[r2SCAN meta-GGA] PbMn₂Cl₆ (P-31m), (11-20) surface plane, d_slab = 12.9 Å (remark: doubtful: the result may have an error that comes from the set-up or the analysis): largest atomic spin magnetic moment = 4.548 Bohr magnetons
[TM] RuIr₃ (Pm-3m), (111) surface plane, d_slab = 8.8 Å (remark: doubtful): average DOS within approximately ±0.2 eV of the Fermi level = 1.119 states/eV per atom
[DFT-LDA] Fe₄CoGa₂ (R-3m), (0001) surface plane, d_slab = 5.8 Å: average DOS within approximately ±0.2 eV of the Fermi level = 1.070 states/eV per atom, spin polarization ratio near the Fermi energy = -66.78 %, largest atomic spin magnetic moment = 2.479 Bohr magnetons
[B3LYP] Ba₃AsPO₂Se₆ (P3m1): calculated bandgap = 2.0 eV